Computed values

According to LAK, Sn$_{2}$MgO$_{3}$ in Pmn2$_{1}$ (+2% equibiaxial strain in (001)) (remark: doubtful) has a 589 nm refractive index of 2.931.